{"compound": "ordered AlSe0.5S0.5", "space_group": "R3m", "system": "ultrathin sheet, 1-layer", "method": "PET-OMAD-S (machine-learned potential)", "remark": "doubtful: it includes the strain energy of another functional's geometry", "formation energy per atom [eV atom⁻¹]": -0.75}
{"compound": "ScCu3In2O6", "space_group": "C2/m", "system": "(010)-oriented surface, 14.8 Å thick film", "method": "r²SCAN+D3(BJ)-ATM", "calculated direct gap E_g,dir [eV]": 0.841}
{"compound": "NiSnO2Cl2", "space_group": "Pmm2", "system": "neutral nickel vacancy defect, periodic cell with 24 atoms", "method": "vdW-DF-cx", "remark": "doubtful: the moment doesn't fit the electron count, so bands are partly filled on this k-mesh", "calculated energy gap between occupied and unoccupied states [eV]": 0.000}
{"compound": "ZnSe", "space_group": "I-4m2", "system": "bismuth at the selenium position, doped at 1 in 16, biaxially strained by -1% in the (001) plane", "method": "PBE+D3", "remark": "doubtful: it includes the strain energy of another functional's geometry", "substitution energy E_sub [eV]": 2.98}
{"compound": "B2 MgAg", "method": "PBEsol", "DOS within ~0.4 eV of E_F [states/eV per atom]": 0.298}
{"compound": "ordered Zr0.5Ti0.5Si2", "space_group": "Amm2", "system": "(010)-oriented surface, 3.6 Å thick film", "method": "PBEsol", "workfunction [eV]": 4.40}
{"compound": "C2Si", "space_group": "P3m1", "system": "(11-20)-oriented surface, 8.8 Å thick film", "method": "WC", "IP [eV]": 4.89}
{"compound": "LaNi2B2C", "space_group": "I4/mmm", "method": "PBE", "formation energy per atom [eV atom⁻¹]": -0.47}
{"compound": "ordered HfS0.5SeTe0.5", "space_group": "Pm", "method": "MACE-MPA-0 (machine-learned potential)", "remark": "doubtful: it includes the strain energy of another functional's geometry", "formation energy per atom [eV atom⁻¹]": -1.27}
{"compound": "Na6I5Cl", "space_group": "C2/m", "method": "HSE06@PBE", "calculated band gap [eV]": 4.52}
{"compound": "PdTaNbSe6", "space_group": "Cm", "system": "antimony at the selenium position (site 1 of 6), sublattice concentration 1/30", "method": "rev-vdW-DF2", "remark": "doubtful: it includes the strain energy of another functional's geometry", "substitution energy E_sub [eV]": 1.48}
{"compound": "ordered W0.5Mo0.5SSe", "space_group": "Cm", "system": "ultrathin sheet, 1-layer", "method": "PBE+D3(BJ)", "remark": "doubtful", "electron band mass [m₀]": 0.59}